Simulation summary

According to SevenNet-0 (machine-learned potential), As1 B6 P3 Sb2 (Pm) has a mean atomic volume of 14.3 Å^3/atom.
According to DFT-PBE, Al1 As1 In1 P1 (Pmm2) (+2% axial strain along [100] at fixed cross-section) has a conduction-band effective mass of 0.10 m_0.
At the r2SCAN+D3(BJ)-ATM level, Er1 Pt2 Si2 (I4/mmm) (remark: doubtful: it includes the strain energy of another functional's geometry) shows a ΔE_f of -1.11 eV atom⁻¹.
At the DFT-PBE level, La1 Nb1 O4 (Pmc2_1) (constrained to the YNbO4 lattice) shows an average nearest-neighbor distance of 2.048 angstrom and a mean bond length between the La site and its 7 nearest neighbours of 2.349 angstrom.